Computed values

compound, system, functional, "Seebeck coefficient (1e+18 cm⁻³ doping, 900 K) [μV K⁻¹]", "Seebeck coefficient (1e+19 cm⁻³ doping, 900 K) [μV K⁻¹]", "Seebeck coefficient (1e+20 cm⁻³ doping, 900 K) [μV K⁻¹]", "Seebeck coefficient (1e+21 cm⁻³ doping, 900 K) [μV K⁻¹]"
14H-SiC, conduction-band electrons, r²SCAN + SOC, -627, -429, -238, -89